Q: What does harmonic transition-state theory on r²SCAN+rVV10//rev-vdW-DF2 give for the reaction IrCl(CO)3* → IrCl(CO)2* + CO* on Ir(111) precovered with 15.5 Zn per nm² (1.03 nm² cell) (remark: the same calculation in rev-vdW-DF2 missed its lab check on clean surfaces' barriers; it may split as it lands; the barrier may be too high, as the path starts above the reactants' lowest state; the path may rise further; only an estimate, as no saddle converged; may be too fast, as any rise to the separated fragments isn't counted; further bonds break past the saddle)?
A: The log10 of the forward rate constant in s⁻¹ at 200 °C is -4.6, the log10 of the forward rate constant in s⁻¹ at 300 °C is -1.5 and the log10 of the forward rate constant in s⁻¹ at 400 °C is 0.6.

Task: estimate the harmonic transition-state theory on optB88-vdW//rev-vdW-DF2 result for the reaction Ru(Me-amd)2(CO)2* + O* → Ru(Me-amd)2(CO)* + CO2* on Ru(0001) precovered with 7.5 O per nm² (1.59 nm² cell, Me-amd: N,N'-dimethylacetamidinate) (remark: the same calculation in rev-vdW-DF2 missed its lab check on clean surfaces' barriers; the barrier may be far too high, as the path may not begin at the reactant's lowest pose; the barrier may be too low, as DFT didn't follow the whole path; DFT didn't follow the whole path; may be too fast, as any rise to the separated fragments isn't counted).
Answer: log10(k_f/s⁻¹) at 200 °C, per site at unit coverages -5.9, log10(k_f/s⁻¹) at 300 °C, per site at unit coverages -2.5 and log10(k_f/s⁻¹) at 400 °C, per site at unit coverages -0.1